* the reaction Rh(MeCp)(chd)* → Rh(chd)* + (MeCp)* on Rh(111) precovered with 7.6 O per nm², 1.57 nm² cell, chd: 1,3-cyclohexadiene: harmonic transition-state theory on rev-vdW-DF2 (remark: this method missed its lab check on clean surfaces' barriers; includes a transfer of charge that depends on the cell, and is probably overstated; the layer has a lower arrangement that the search missed; the search may have missed a lower arrangement of the layer; may be too fast, as any rise to the separated fragments isn't counted) 200 °C forward rate constant, log10(k/s⁻¹) 1.6, 300 °C forward rate constant, log10(k/s⁻¹) 3.6, 400 °C forward rate constant, log10(k/s⁻¹) 5.0
* HI(ads) → H(ads) + I(ads) on Ir(111) at 7.8 nm⁻² Cl precoverage, 1.03 nm² cell: harmonic transition-state theory on RPBE//rev-vdW-DF2 (remark: the layer rearranges into a higher form than its reference, and a lower one may exist; the search may have missed a lower arrangement of the layer; the reactant is unbound in this method, so this means little) 200 °C forward rate constant, log10(k/s⁻¹) 10.6, 300 °C forward rate constant, log10(k/s⁻¹) 11.0, 400 °C forward rate constant, log10(k/s⁻¹) 11.3
* Cu(CH₃CH(CH₂)CH₃)(ads) → Cu(ads) + CH₃CH(CH₂)CH₃(ads) on θ-CuAl₂(101) (Al/Cu-terminated): harmonic transition-state theory on rev-vdW-DF2 (remark: this method missed its lab check on barriers; a bond is so stretched that an adsorbate may be little more than its pieces; the surface itself rearranges; only an estimate, as no saddle converged) 200 °C forward rate constant, log10(k/s⁻¹) 12.3, 300 °C forward rate constant, log10(k/s⁻¹) 12.3, 400 °C forward rate constant, log10(k/s⁻¹) 12.3
* dissociation of adsorbed CH₃CH(CH₃)OH into adsorbed CH₃CH(CH₂)OH and H on CH₂CHCHCH₂-precovered Ru(0001) (2.0 CH₂CHCHCH₂ per nm²), 1.02 nm² cell: harmonic transition-state theory on r2SCAN+rVV10//rev-vdW-DF2 (remark: the same calculation in rev-vdW-DF2 missed its lab check on clean surfaces' barriers; may be too fast, as any rise to the separated fragments isn't counted) 200 °C forward rate constant, log10(k/s⁻¹) 5.5, 300 °C forward rate constant, log10(k/s⁻¹) 6.7, 400 °C forward rate constant, log10(k/s⁻¹) 7.6
* the reaction Ru(C6H6)(chd)* → Ru(cyclo[CH2CHCHCHCHCH])(C6H6)* + H* on Al-terminated RuAl(100) precovered with 4.3 C2H5 per nm², 1.61 nm² cell, chd: 1,3-cyclohexadiene: harmonic transition-state theory on rev-vdW-DF2 (remark: this method missed its lab check on clean surfaces' barriers; may be too fast, as any rise to the separated fragments isn't counted) 200 °C forward rate constant, log10(k/s⁻¹) 2.3, 300 °C forward rate constant, log10(k/s⁻¹) 4.1, 400 °C forward rate constant, log10(k/s⁻¹) 5.3, base-10 logarithm of the reaction probability per incident gas molecule at 300 °C, if not blocked by the layer -9.3
* reaction Pt(MeCp)* → Pt(cyclo[C(CH2)CHCHCHCH])* + H* on Pt(111): harmonic transition-state theory on RPBE//rev-vdW-DF2 (remark: the barrier may be too low, as DFT didn't follow the whole path) 200 °C forward rate constant, log10(k/s⁻¹) 3.6, 300 °C forward rate constant, log10(k/s⁻¹) 5.2, 400 °C forward rate constant, log10(k/s⁻¹) 6.2
* Al(CH₃)₂Cl* → Al(CH₃)₂* + Cl* on the Al-terminated NiAl(100) surface: harmonic transition-state theory on r2SCAN+rVV10//rev-vdW-DF2 (remark: the same calculation in rev-vdW-DF2 missed its lab check on barriers; it probably has a faster way to split) 200 °C forward rate constant, log10(k/s⁻¹) 10.8, 300 °C forward rate constant, log10(k/s⁻¹) 11.2, 400 °C forward rate constant, log10(k/s⁻¹) 11.4, log10 of the reverse rate constant in s⁻¹ at 300 °C, per site at unit coverages 8.8, log₁₀ of the surface reaction probability per collision from the gas phase at 300 °C 0.0
* reaction MoCl₅* + H* → MoCl₄* + HCl* on Mo(321) precovered with 10.8 H per nm², 1.11 nm² cell: harmonic transition-state theory on RPBE//rev-vdW-DF2 (remark: it may split as it lands; the barrier may be far too high, as the path may not begin at the reactant's lowest pose; the layer rearranges into a higher form than its reference, and a lower one may exist; the path's real top is probably higher; only an estimate, as no saddle converged; may be too fast, as any rise to the separated fragments isn't counted) log10 of the site-normalized forward rate constant in s⁻¹ at unit coverages, 200 °C -3.1, log10 of the site-normalized forward rate constant in s⁻¹ at unit coverages, 300 °C 0.3, log10 of the site-normalized forward rate constant in s⁻¹ at unit coverages, 400 °C 2.7
* the reaction CHNH2* → NH2* + CH* on Al/Cu-terminated η2-CuAl(001) (axes b < c < a): harmonic transition-state theory on r2SCAN+rVV10//rev-vdW-DF2 (remark: the same calculation in rev-vdW-DF2 missed its lab check on barriers) 200 °C forward rate constant, log10(k/s⁻¹) 3.8, 300 °C forward rate constant, log10(k/s⁻¹) 5.6, 400 °C forward rate constant, log10(k/s⁻¹) 6.9, log10 of the reverse rate constant in s⁻¹ at 300 °C, per site at unit coverages -3.5